r2SCAN run on LuSn2 in Cmcm, (001) surface, 4.3 Å film finished: average nearest-neighbor distance ⟨dNN⟩ = 2.985 Å, height difference between the highest and lowest nuclei in the film = 2.507 Å, min. internuclear distance = 2.858 Å
HSE06 run on CdZnS2 in Pmn21, (110) surface, 13.7 Å film finished: average nearest-neighbor distance ⟨dNN⟩ = 2.358 Å, height difference between the highest and lowest nuclei in the film = 12.00 Å, min. internuclear distance = 2.217 Å
r2SCAN run on Ga6SbAs5 in P31m, no. 157, (10-10)-oriented surface, slab thickness = 6.1 Å finished: average nearest-neighbor distance ⟨dNN⟩ = 2.445 Å, height difference between the highest and lowest nuclei in the film = 4.483 Å, min. internuclear distance = 2.398 Å
r2SCAN run on MoRh4Pt4 in I4/mmm, no. 139, (110)-oriented surface, slab thickness = 11.5 Å finished: average nearest-neighbor distance ⟨dNN⟩ = 2.643 Å, height difference between the highest and lowest nuclei in the film = 9.627 Å, min. internuclear distance = 2.556 Å
r2SCAN run on Mg4Au3Cu in R-3m, (11-20) surface, 11.4 Å film finished: average nearest-neighbor distance ⟨dNN⟩ = 2.736 Å, height difference between the highest and lowest nuclei in the film = 9.269 Å, min. internuclear distance = 2.664 Å
r2SCAN run on MgZr2Au3 in P4/mmm, no. 123, (101)-oriented surface, slab thickness = 11.9 Å finished: average nearest-neighbor distance ⟨dNN⟩ = 2.830 Å, height difference between the highest and lowest nuclei in the film = 11.10 Å, min. internuclear distance = 2.765 Å
HSE06 run on Mg2Nb2O7 in C2/m, no. 12, (010)-oriented surface, slab thickness = 13.1 Å finished: average nearest-neighbor distance ⟨dNN⟩ = 1.874 Å, height difference between the highest and lowest nuclei in the film = 11.93 Å, min. internuclear distance = 1.808 Å
r2SCAN+rVV10 run on MoTe2 in P-6m2, sheet, 4 layers finished: average nearest-neighbor distance ⟨dNN⟩ = 2.720 Å, separation of the outermost nuclei along the surface normal = 25.56 Å, mean interlayer distance = 7.325 Å
r2SCAN run on Mg2Au3Bi in P4/mmm, no. 123, (101)-oriented surface, slab thickness = 6.3 Å finished: average nearest-neighbor distance ⟨dNN⟩ = 2.752 Å, height difference between the highest and lowest nuclei in the film = 5.107 Å, min. internuclear distance = 2.672 Å
r2SCAN run on Cs3PtO4 in I4/mmm, no. 139, (100)-oriented surface, slab thickness = 10.1 Å finished: average nearest-neighbor distance ⟨dNN⟩ = 2.286 Å, height difference between the highest and lowest nuclei in the film = 9.149 Å, min. internuclear distance = 1.839 Å
r2SCAN run on CaIr4Si2 in P42/mnm, no. 136, (001)-oriented surface, slab thickness = 7.6 Å finished: average nearest-neighbor distance ⟨dNN⟩ = 2.452 Å, height difference between the highest and lowest nuclei in the film = 5.737 Å, min. internuclear distance = 2.319 Å
r2SCAN run on Rh3Co4 in R-3m, no. 166, (11-20)-oriented surface, slab thickness = 5.2 Å finished: average nearest-neighbor distance ⟨dNN⟩ = 2.433 Å, height difference between the highest and lowest nuclei in the film = 3.921 Å, min. internuclear distance = 2.338 Å
r2SCAN run on NbRh in P4/mmm, no. 123, (101)-oriented surface, slab thickness = 6.8 Å finished: average nearest-neighbor distance ⟨dNN⟩ = 2.716 Å, height difference between the highest and lowest nuclei in the film = 4.435 Å, min. internuclear distance = 2.705 Å
PBEsol run on LiVTiSe4 in Cm, (010) surface, 8.7 Å film finished: average nearest-neighbor distance ⟨dNN⟩ = 2.428 Å, height difference between the highest and lowest nuclei in the film = 7.703 Å, min. internuclear distance = 2.287 Å
PBEsol run on V3C, (100) film, about 8 Å thick, with W for the outermost V finished: average nearest-neighbor distance ⟨dNN⟩ = 2.022 Å, separation of the outermost nuclei along the surface normal = 6.998 Å, first-neighbor distance from a substitutional site to the film's host atoms = 2.036 Å
r2SCAN run on Cu2GeSTe2 in Imm2, no. 44, (100)-oriented surface, slab thickness = 4.2 Å finished: average nearest-neighbor distance ⟨dNN⟩ = 2.308 Å, height difference between the highest and lowest nuclei in the film = 2.988 Å, min. internuclear distance = 2.165 Å
PBEsol run on CoCuInBi in Pmc21, no. 26, (110)-oriented surface, slab thickness = 6.4 Å finished: average nearest-neighbor distance ⟨dNN⟩ = 2.499 Å, height difference between the highest and lowest nuclei in the film = 5.646 Å, min. internuclear distance = 2.261 Å
HSE06 run on NaMnCl3 in R-3, (10-11) surface, 5.4 Å film finished: average nearest-neighbor distance ⟨dNN⟩ = 2.471 Å, height difference between the highest and lowest nuclei in the film = 4.478 Å, min. internuclear distance = 2.358 Å
r2SCAN run on ZrTiMoPd in F-43m, (110) surface, 6.8 Å film finished: average nearest-neighbor distance ⟨dNN⟩ = 2.722 Å, height difference between the highest and lowest nuclei in the film = 4.659 Å, min. internuclear distance = 2.696 Å
r2SCAN run on dititanium nitride in P-31m, no. 162, (10-11)-oriented surface, slab thickness = 9.7 Å finished: average nearest-neighbor distance ⟨dNN⟩ = 2.027 Å, height difference between the highest and lowest nuclei in the film = 8.835 Å, min. internuclear distance = 1.946 Å
PBEsol run on RuIr2Co in P4/mmm, no. 123, (110)-oriented surface, slab thickness = 7.5 Å finished: average nearest-neighbor distance ⟨dNN⟩ = 2.503 Å, height difference between the highest and lowest nuclei in the film = 5.550 Å, min. internuclear distance = 2.493 Å
r2SCAN run on Tl3SeF in P21/m, no. 11, (010)-oriented surface, slab thickness = 4.2 Å finished: average nearest-neighbor distance ⟨dNN⟩ = 2.653 Å, height difference between the highest and lowest nuclei in the film = 3.293 Å, min. internuclear distance = 2.457 Å
HSE06 run on InAl4P2As3 in Cm, no. 8, (010)-oriented surface, slab thickness = 6.0 Å finished: average nearest-neighbor distance ⟨dNN⟩ = 2.392 Å, height difference between the highest and lowest nuclei in the film = 4.505 Å, min. internuclear distance = 2.314 Å
r2SCAN run on BaAg2Al2 in I4/mmm, no. 139, (100)-oriented surface, slab thickness = 6.7 Å finished: average nearest-neighbor distance ⟨dNN⟩ = 2.770 Å, height difference between the highest and lowest nuclei in the film = 4.673 Å, min. internuclear distance = 2.530 Å